adsorbed CFCCHC(CF2)O on Al-terminated θ-CuAl2(001) | rev-vdW-DF2 | shortest O-Al distance (adsorbate O, surface Al): 1.90 Å | shortest C-Al distance (adsorbate C, surface Al): 1.99 Å | length of the O–C bond in the adsorbed state: 1.35 Å | d_max(C-C) within the adsorbate: 1.48 Å | maximum C–F bond distance in the adsorbate: 1.41 Å
Al/Rh-terminated RhAl(110) with adsorbed PO | rev-vdW-DF2 | shortest O-Al distance (adsorbate O, surface Al): 1.85 Å | shortest P-Rh distance (adsorbate P, surface Rh): 2.30 Å | shortest P-Al distance (adsorbate P, surface Al): 2.55 Å | length of the O–P bond in the adsorbed state: 1.60 Å
H2O on clean NiAl(110), not dissociated, surface concentration 1.08E14 cm-2 | vdW-DF2 | shortest adsorbate–surface O–Al distance: 2.15 Å
H2O adsorbed on Al-terminated Al3Ta(110) | rev-vdW-DF2 | shortest O-Al distance (adsorbate O, surface Al): 2.07 Å | length of the O–H bond in the adsorbed state: 0.98 Å
O2 adsorbed on the clean Al(111) surface, coverage 0.91 per nm², reacted: split into 2 × O (on Al), 1 O-O bond opened | r2SCAN+rVV10 | shortest adsorbate–surface O–Al distance: 1.82 Å
acetic acid adsorbed on amorphous Al2O3 with 7.2 F per nm², not dissociated, surface concentration 0.90E14 cm-2 | r2SCAN+rVV10 (remark: one small patch, and a learned potential made the glass; the surface is metastable, as it has a lower form) | shortest adsorbate–surface O–Al distance: 1.87 Å | shortest O-H···F hydrogen bond length, from adsorbate H to acceptor F: 1.73 Å | largest change in d(C–O) from the free to the adsorbed molecule: -0.062 Å | largest change in d(O–H) from the free to the adsorbed molecule: 0.024 Å | largest-magnitude change in C-C bond length on adsorption (signed): -0.008 Å
atomic O adsorbed on Al/Ir-terminated IrAl(110) | rev-vdW-DF2 | shortest O-Al distance (adsorbate O, surface Al): 1.83 Å | shortest O-Ir distance (adsorbate O, surface Ir): 2.20 Å
CH3CH(CH3)OH adsorbed on Al-terminated γ-TiAl(110) | rev-vdW-DF2 | shortest O-Al distance (adsorbate O, surface Al): 2.03 Å | carbon–carbon bond length in the adsorbate: 1.51 Å | length of the C–O bond in the adsorbed state: 1.48 Å